Computed values

[GGA-PBEsol] WSi₂ (tungsten disilicide) (I4/mmm), silicon-on-tungsten-site plus tungsten monovacancy pair (remark: not checked against measurements; may not be converged with the cell's size): Eb for W vacancy and Si on W's site (positive = bound) = 0.38 eV